DFT results

[PET-OMat-S (machine-learned potential)] orthorhombic Pt3Pd3Ag3AlIn2 (space group Cmm2, no. 35): lowest optical phonon at the zone centre (negative if imaginary) = 70.15 cm⁻¹
[r2SCAN] cubic ZrFeRhGa (space group F-43m, no. 216), biaxial ε∥ = -0.75%, (001) plane: lowest optical phonon at the zone centre (negative if imaginary) = 189.7 cm⁻¹